Task: estimate the HSE result for trigonal SnHf$_3$CGe$_3$ (space group P3m1).
Answer: mean atomic volume 24.9 Å³ per atom